Calculated properties

Formula; System; Functional; Remark; Result
α-cristobalite SiO2(101) with 4.9 Cl per nm²; reaction MoOCl4 → MoOCl4* (with its Mo=O added across a bond of the surface's Si, which opens), 1.63 nm² cell; optB88-vdW//r2SCAN+rVV10; r2SCAN+rVV10 missed its lab check on barriers; "activation barrier (from the adsorbed state) 2.19 eV; transition-state energy (relative to the separated reactants) 1.58 eV"
OH-terminated a-MoO3 (4.1 OH/nm²) as a model for molybdenum native oxide; "reaction [C5H5N]* + Ru(tmm)(CO)3 → [C5H5N]Ru(tmm)(CO)2* + CO (Ru(tmm)(CO)3 = tricarbonyl(trimethylenemethane)ruthenium) at a full inhibitor layer of pyridine (bound by pyridine → C5H4N* + H*; 2.0 per nm²), supercell area of 1.46 nm²"; HSE06-D3(BJ)//r2SCAN+rVV10; "not checked against measurements; a structure isn't fully relaxed; from a constrained structure, not a true saddle; one patch of a glass that a learned potential made"; "transition-state energy (relative to the separated reactants) 1.49 eV; activation barrier (from the adsorbed state) 2.44 eV"
hydroxylated hexagonal La2O3(0001) (10.0 OH/nm²); "reaction O-H* + Ru(EtCp)2 → O-Ru(EtCp)* + EtCpH (Ru(EtCp)2 = bis(ethylcyclopentadienyl)ruthenium) at a full inhibitor layer of aniline (bound by aniline + OH* → C6H6N* + H2O; 3.3 per nm²), less one molecule per cell,, supercell area of 1.20 nm²"; optB88-vdW//r2SCAN+rVV10; "not checked against measurements; other bonds change too; the slab has a lower form; the surface has many forms, and lower ones may exist"; "reaction energy (from the separated reactants to the adsorbed products) 1.04 eV; reaction energy (from the separated reactants to the separated products) 1.47 eV"
TiN(100) (clean surface); "reaction Ru(EtCp)2 → C14H17Ru* + H* (by C-H scission, on the surface's metal atoms; Ru(EtCp)2 = bis(ethylcyclopentadienyl)ruthenium) at a full inhibitor layer of 1-octanethiol (bound by OctSH → C8H17S* + ½ H2; 5.6 per nm²), supercell area of 1.78 nm²"; r2SCAN+rVV10; "not checked against measurements; from a constrained structure, not a true saddle"; "transition-state energy (relative to the separated reactants) 6.59 eV; shift of the transition-state energy by the inhibitor (inhibited less uninhibited surface, each at its best site) 6.27 eV"
fluorine-functionalized amorphous HfO2 at a coverage of 6.7 F/nm²; "tricarbonyl(trimethylenemethane)ruthenium adsorbed on a full inhibitor layer of butanethiol (bound by BuSH + F* → C4H9S* + HF; 4.2 per nm²), supercell area of 1.19 nm²"; r2SCAN+rVV10; "one patch of a glass that a learned potential made; the slab has a lower form"; "shortest distance from the molecule's H to an inhibitor's H 2.26 Å; height of the precursor's Ru above the undisturbed layer's top heavy atom 0.5 Å; net Bader charge of the adsorbed molecule -0.01 e"
pristine W(110); "Si2Cl6 adsorbed on a full inhibitor layer of aniline (bound by aniline → C6H6N* + ½ H2; 2.7 per nm²), less one molecule per cell,, supercell area of 1.48 nm²"; transition-state theory on rev-vdW-DF2//r2SCAN+rVV10; "not checked against measurements; with estimated vibrations"; "Arrhenius activation energy of molecular desorption (400 °C) 0.55 eV; log10 of the rate constant of molecular desorption in s⁻¹ (250 °C) 11.5; log10 of the rate constant of molecular desorption in s⁻¹ (400 °C) 12.8"
pristine Ru(10-10); "reaction Hf(NMe2)4 → Hf(NMe2)3* + NMe2* (Hf(NMe2)4 = tetrakis(dimethylamido)hafnium) at a full inhibitor layer of (dimethylamino)trimethylsilane (bound by SiMe3(NMe2) → SiC5H14N* + ½ H2; 2.2 per nm²), in-plane cell area 0.92 nm², pressure of the gas 10 Pa"; transition-state theory on r2SCAN+rVV10; "not checked against measurements; an unconfirmed saddle; crowded by its periodic images; its electronic state is in doubt; r2SCAN+rVV10's magnetism here may be an artefact; the inhibitors move aside, over an unknown barrier; the product can fall back, so it assumes a further step that takes 1 s; with estimated vibrations"; "log10 of the net rate per site in s⁻¹, ignoring competing reactions (150 °C) -29.7; log10 of the net rate per site in s⁻¹, ignoring competing reactions (250 °C) -27.8; log10 of the net rate per site in s⁻¹, ignoring competing reactions (350 °C) -26.5"
bare Cu(111); "(1-ethyl-1,4-cyclohexadiene)(ethylbenzene)ruthenium adsorbed on a full inhibitor layer of pyridine (bound by pyridine → C5H4N* + ½ H2; 4.7 per nm²), less one molecule per cell,, 1.48 nm² cell, gas at 10 Pa"; transition-state theory on optB88-vdW//r2SCAN+rVV10; "not checked against measurements; with estimated vibrations"; log10 of the equilibrium fractional coverage by the intact molecule, ignoring reactions (250 °C) -4.9
pristine Mo(110); "reaction MoCl5 → MoCl4* + Cl* at a full inhibitor layer of (dimethylamino)dimethyl(3,3,3-trifluoropropyl)silane (bound by SiMe2(C2H4CF3)(NMe2) → SiC7H15NF3* + ½ H2; 2.0 per nm²), supercell area of 1.54 nm²"; rev-vdW-DF2//r2SCAN+rVV10; "not checked against measurements; other bonds change too"; reaction energy (from the separated reactants to the adsorbed products) -5.14 eV
amorphous InGaZnO4 with 6.9 OH per nm²; "reaction Ru(tmm)(CO)3 → Ru(tmm)(CO)2* + CO (Ru(tmm)(CO)3 = tricarbonyl(trimethylenemethane)ruthenium) at a full inhibitor layer of aniline (bound by aniline + OH* → C6H6N* + H2O; 4.3 per nm²), less one molecule per cell,, 1.16 nm² cell, gas at 10 Pa"; transition-state theory on r2SCAN+rVV10; "not checked against measurements; a higher saddle may lie on the way; one patch of a glass that a learned potential made; the slab has a lower form; with estimated vibrations"; "log10 of the net rate per site in s⁻¹, ignoring competing reactions (150 °C) -29.6; log10 of the net rate per site in s⁻¹, ignoring competing reactions (250 °C) -24.1; log10 of the net rate per site in s⁻¹, ignoring competing reactions (350 °C) -20.3"
a-Si3N4 (4.3 NH2/nm², 4.3 NH/nm²) vs. a-SiO2 (4.1 OH/nm²); initial uptake of bis(acetylacetonato)dicarbonylruthenium with no inhibitor, precursor supplied at 10 Pa; transition-state theory on ωB97M-V//r2SCAN+rVV10 (no better than guessing on published processes); "r2SCAN+rVV10 missed its lab check on sticking probabilities; first steps on ideal surfaces, not a film's selectivity; one patch of a glass that a learned potential made; the slab has a lower form; this approach missed its lab check on selectivity; uptake on Si3N4 may be too low; uptake on SiO2 is rough"; log10 of the uptake rate on Si3N4 over that on SiO2 (350 °C) -0.4
OH-terminated amorphous MoO3 (4.1 groups/nm², a model for natively oxidized Mo) relative to OH-terminated amorphous SiO2 (4.1 groups/nm²); initial uptake of bis(cyclopentadienyl)ruthenium with no inhibitor, precursor supplied at 10 Pa; transition-state theory on optB88-vdW//r2SCAN+rVV10 (no better than guessing on published processes); "r2SCAN+rVV10 missed its lab check on sticking probabilities; first steps on ideal surfaces, not a film's selectivity; one patch of a glass that a learned potential made; the limits are for a further step that takes 1 s or no time; the slab has a lower form; this approach missed its lab check on selectivity; uptake on oxidised Mo is rough"; "lower limit of log10 of the uptake rate on oxidised Mo over that on SiO2 (150 °C) 5.8; upper limit of log10 of the uptake rate on oxidised Mo over that on SiO2 (150 °C) 14.4"